Simulation summary

amorphous Ga-Zn-O with Ga:Zn = 2:1, Ga atom (bonded to 4 O; 3.61 Å from the defect) at interstitial H (charge -1; as a hydroxyl; nearest metals Ga at 2.4 Å, Ga at 2.5 Å, Ga at 2.6 Å, Ga at 2.8 Å and Zn at 3.0 Å) | r2SCAN (remark: such values missed their lab check; a learned potential made the glass; metals trap two of the electrons; includes a lasting rearrangement of the glass) | quadrupole coupling C_Q of ⁷¹Ga -16.2 MHz | field-gradient asymmetry η 0.82
bare (100) surface of MgO, ordered monolayer of the alcohol C10H5F17O (R-OH → RO* + H*, R = 1H,1H,2H,2H-perfluorodecyl, H* on a surface anion), coverage 3.25 molecules nm⁻², 2 per surface cell | rev-vdW-DF2 (remark: protons moved, so the layer isn't quite the equation's product) | number of gauche bonds in the tails 1 per cell | mean number of bonds to the surface 1 per molecule | mean bond length from the molecule's O to the surface's Mg 2.09 Å
adsorbed CH$_{4}$ on an unsupported MoSe$_{2}$ monolayer, intact molecule, surface coverage 0.66 nm^-2 | r2SCAN+rVV10 | shortest nonbonded distance from adsorbate C to surface Se 3.87 Å | largest change in C-H bond length on adsorption 0.002 Å
GaN (P63mc) with Sb on 2.78% of the N sites (1.2×10²¹ cm⁻³), periodic array of neutral dopants, at the undoped r2SCAN lattice, no spin-orbit coupling | r2SCAN (remark: not checked against measurements) | shift of the valence band edge on doping (aligned at the host's cores) -0.154 eV | spectral weight kept by the valence band edge 76 % | share of the valence band edge on Sb 1.7 % | shift of the conduction band edge on doping (aligned at the host's cores) 0.043 eV | spectral weight kept by the conduction band edge 92 % | share of the conduction band edge on Sb 0.9 %